Computed values

formula, space group, system, method, remark, result
Ru (ruthenium), -, -, LDA (VWN), -, D(E) averaged from about 0.2 eV below to about 0.2 eV above EF 0.807 states/eV per atom; average Fermi velocity 6.726 10⁵ m/s
CuAl₂, P-3m1, "(11-20) facet, film thickness 7.1 Å", LDA, doubtful, D(E) averaged from about 0.2 eV below to about 0.2 eV above EF 0.499 states/eV per atom
Al₂NiRu, P4/mmm, -, LDA, -, D(E) averaged from about 0.2 eV below to about 0.2 eV above EF 0.343 states/eV per atom; average Fermi velocity 5.412 10⁵ m/s
AlIr, -, "(110) film, around 11 Å in thickness", r²SCAN, -, D(E) averaged from about 0.2 eV below to about 0.2 eV above EF 0.301 states/eV per atom